transition-state theory on rev-vdW-DF2//r2SCAN+rVV10 (no better than guessing on published processes) predicts that the initial uptake of tetrakis(dimethylamido)molybdenum after the inhibitor butanethiol (100 Pa; a full layer wherever it stays) on bare TiN(100) versus amorphous SiO2 with 4.1 OH per nm² (precursor at 10 Pa) (remark: this method missed its lab check on sticking probabilities; first steps on ideal surfaces, not a film's selectivity; one patch of a glass that a learned potential made; the slab has a lower form; this approach missed its lab check on selectivity; uptake on SiO2 may be too high; uptake on TiN(100) may be too low) has a log10 of the uptake rate on TiN(100) over that on SiO2 (150 °C) of -82.3, a log10 of the uptake rate on TiN(100) over that on SiO2 (250 °C) of -68.6 and a log10 of the uptake rate on TiN(100) over that on SiO2 (350 °C) of -59.3.